When the (11-20) surface of Rh3Co4 in R3m (5.2 Å film) is calculated with r2SCAN, the surface energy is 2.31 J/m2.

We ran r2SCAN on a 2D sheet of CoCl$_3$ in R$\bar{3}$ (1L) and found that its electron affinity is 5.35 eV.